| Compound | Space group | System | Theory | Remark | Substitution energy [eV] |
|---|---|---|---|---|---|
| CaPt3B | P-6m2 | N substituting for B, 1 in 6 | PET-OMAD-S (machine-learned potential) | - | 3.98 |
| CuSiO3 | Pmma | Ag substituting for Cu, 1 in 8 | rVV10 | not the ground state | 1.62 |
| NaNCO | R3m | phosphorus replacing nitrogen, 1 out of 8 | r2SCAN+rVV10 | doubtful: it includes the strain energy of another functional's geometry | 2.40 |
| Cu2Ir | P-3m1 | cobalt replacing copper, 1 out of 18 | PBEsol | - | 0.51 |
| Co2B (dicobalt boride) | I4/mcm | zinc replacing cobalt, 1 out of 16 | r2SCAN | doubtful | 0.78 |
| Cs3RbCu2P2 | Pm | Si substituting for P (10-fold site), 1 in 8 | r2SCAN | - | 2.08 |
| β-NaFeO2-type magnesium silicon nitride | - | rhodium replacing magnesium, 1 out of 8 | PBEsol | - | 4.95 |
| MoWTa2Se8 | P3m1 | antimony replacing tantalum (site 2 of 2), 1 out of 6 | HSE06+D3(BJ) | doubtful: it includes the strain energy of another functional's geometry | 4.52 |
| Ga5N2As2Sb | R3m | Sn substituting for As (site 1 of 2), 1 in 8 | r2SCAN+D3(BJ)-ATM | - | 1.85 |
| RuV11 | C2/m | manganese replacing vanadium (site 1 of 5), 1 out of 22 | PBEsol | - | -0.61 |
| RuLaGe3 | I4mm | arsenic replacing germanium (5-fold site), 1 out of 15 | PBEsol | - | -0.40 |
| delafossite CuLaO2 | - | niobium replacing lanthanum, 1 out of 8 | PBEsol | doubtful | 4.58 |
| Sn3GeSi6 | Cm | Ga substituting for Sn (site 1 of 3), 1 in 9 | PBEsol | - | -0.02 |
| B4PAs2Sb | Cm | tellurium replacing arsenic (site 1 of 2), 1 out of 12 | HSE06 | - | 2.74 |
| Ir3Ba2O9 | I23 | iron replacing iridium, 1 out of 6 | LDA | doubtful: it includes the strain energy of another functional's geometry | -1.14 |
| InPd6Ti | P4/mmm | niobium replacing titanium, 1 out of 4 | MACE-MPA-0 (machine-learned potential) | - | 0.62 |
| NaHgPO4 | Cmcm | As substituting for O (site 2 of 2), 1 in 16 | r2SCAN+D3(BJ) | - | 5.25 |
| InGa3Te3Se | P3m1 | Bi substituting for Se, 1 in 4 | r2SCAN+D3(BJ) | doubtful | 2.08 |
| TaTiSr2O6 | Fm-3m | scandium replacing strontium, 1 out of 8 | r2SCAN | doubtful: the cell's symmetry or starting geometry may have kept it from a lower structure | 3.23 |
| Al2Ni3Pt4 | C2/m | cobalt replacing platinum (next to 4 Al, 4 Ni and 4 Pt), 1 out of 16 | vdW-DF | doubtful: it includes the strain energy of another functional's geometry | 0.49 |
| Ti2V5W5 | P3m1 | Ta substituting for V (next to 2 Ti, 3 V and 9 W), 1 in 15 | PBEsol | - | 0.09 |
| SiN2 | Pa-3 | germanium replacing silicon, 1 out of 8 | r2SCAN | doubtful | 2.65 |
| Al3ZnAg4Ca2 | P-4m2 | gold replacing silver (site 3 of 3), 1 out of 16 | HSE06 | - | -1.08 |
| Sn2AlPt9 | P4/mmm | zinc replacing platinum (site 3 of 4), 1 out of 36 | r2SCAN+rVV10 | doubtful: it includes the strain energy of another functional's geometry | -0.05 |
| Heusler Co2MnGa | Fm-3m | Si substituting for Mn, 1 in 8 | PBEsol | - | -1.07 |
| chalcopyrite cadmium silicon diarsenide | - | tungsten replacing cadmium, 1 out of 8 | PET-OMat-S (machine-learned potential) | - | 3.37 |
| PbSnSSe | Cm | P substituting for S (site 1 of 2), 1 in 9 | optPBE-vdW | doubtful: it includes the strain energy of another functional's geometry | 1.46 |
| powellite (calcium molybdenum oxide) | - | iron replacing calcium, 1 out of 4 | HSE06 | - | 4.86 |
| Sb3AsS6 | P2_1/m | bromine replacing sulfur (site 3 of 6), 1 out of 24 | r2SCAN+D3(BJ) | doubtful | -0.44 |
| ScIn2AlN4 | Amm2 | Ti substituting for Sc, 1 in 4 | PBEsol | - | 0.64 |
| Ru2B3 | P6_3/mmc | germanium replacing ruthenium, 1 out of 16 | PBEsol | - | 4.85 |
| MoNb2Hf | F-43m | tantalum replacing hafnium, 1 out of 8 | PBEsol | - | -0.37 |